Computed values

## Fe2CoSnC [Cmmm]
DFT (r2SCAN) results
DOS at the Fermi level: 0.42 per eV per atom